According to HSE, the TiTaCu(100) surface (P4/nmm) (8.0-Å-thick slab) has an electron work function of 3.56 eV.